When C at a vacancy trap on the N sublattice of trigonal niobium subnitride (P-31m, #162) (energetically preferred N site, 6 Nb in the coordination shell of C) is calculated with r2SCAN, the minimum C-Nb distance is 2.19 Å and the C–vacancy distance (vacancy on the nearest ideal N site) is 0.00 Å.
We ran r2SCAN ΔSCF on r2SCAN+rVV10 geometries on a surface O atom (bonded to Ti, and to Zr of the adsorbate; 0.3 Å above the adsorbate-free surface's top heavy atom) beside the adsorbed product of the step O-H* + Zr(NMe2)4 → O-Zr(NMe2)3* + HNMe2 on hydroxylated anatase TiO2(001), with 4.7 terminal OH per nm² (coverage 0.78 per nm²) (remark: its lab check passed, but had no case like this; the real surface's full reconstruction is left out; the product may have lower forms) and found that its BE(O 1s) relative to E_vac of the surface prior to adsorption (single-line experimental calibration) is 535.24 eV, its EB(O 1s) − EB(substrate O 1s) is -0.41 eV, its initial-state contribution to the substrate-referenced oxygen 1s binding-energy shift is -0.62 eV and its core-hole screening contribution to the O 1s BE shift relative to the substrate signal is 0.21 eV.
We ran a mean-field microkinetic model on optB88-vdW//rev-vdW-DF2 (worse than guessing on published processes) on the TaI5 → (CH3)2NNH2 thermal ALD cycle for TaN on N-terminated ε-TaN(10-11) (doses: 10 Pa for 2 s then 100 Pa for 10 s, with 5 s purges) (remark: this model missed its lab check; the model lacks some of a nitride's states, so a lack of growth may be false; no growth of TaN, with solid Ta3I7 favoured; that may be false, as this functional puts deposition too far uphill) and found that its net growth per cycle (GPC) of N at 100 °C is 0.00 atoms/nm² and its net growth per cycle (GPC) of Ta at 100 °C is 0.00 atoms/nm².
We ran DD-RSH-CAM on Ni at an interstitial site (Ni_i) in cubic Al4AsSb3 (P-43m, #215) (ordered alloy) (remark: a lower state may be missing; this method missed its lab check on levels) and found that its E_ZPL (electron capture, initial charge +2) is 1.04 eV, its lattice relaxation energy for electron capture by the +2 charge state is 0.09 eV, its emission peak energy for radiative electron capture in charge state +2 is 0.95 eV and its PL band width W(300 K) for electron capture by the +2 state is 0.16 eV.
We ran PBEsol on r2SCAN geometries on vacancy-mediated migration of Zn in trigonal ditantalum carbide (P-3m1, #164) (substituting for Ta, as a complex with a vacant Ta site) (remark: the same calculation in r2SCAN missed its lab check) and found that its extrinsic diffusion activation energy (fixed vacancy concentration) is 2.74 eV.
We ran HSE06 on an N dangling bond (backed by two Si) with added F near the interface of Si3N4 on the polar faces of GaN (2.5 Å into the amorphous Si3N4 from interface 2, the N face, (000-1), of GaN against Si3N4) (remark: one site in one model; a lower structure may be missing; the passivant doesn't stay bonded at the defect; the defect moves or rebonds away from this site; this method missed its lab check) and found that its +1/0 CTL relative to the GaN VBM is 2.34 eV.
When substitutional vanadium on the Al site in tetragonal gallium aluminum antimonide (GaAlSb2) (P-4m2, #115) (ordered alloy) is calculated with HSE06 (remark: this method missed its lab check on levels), the zero-phonon transition energy for hole capture by the q = -1 defect is 0.74 eV, the relaxation energy E_rel (hole capture, initial charge -1) is 0.15 eV, the average phonon energy ⟨ħω⟩ for hole trapping at a defect of charge -1 is 18 meV, the S (Huang–Rhys, lower bound) for h⁺ capture at q = -1 is 8.3, the classical barrier for nonradiative hole capture in charge state -1 is 0.59 eV and the emission peak energy for radiative hole capture in charge state -1 is 0.59 eV.
We ran r2SCAN+rVV10 on beryllium and tin co-doped zinc blende AlN, 12.5 at.% Be and 12.5 at.% Sn on the cation sublattice (stress-free, Al36Be6Sn6N48 SQS supercell, one configuration) and found that its effective coordination number around N is 3.9 and its mean interatomic distance from N to its bonded neighbors is 1.897 Å.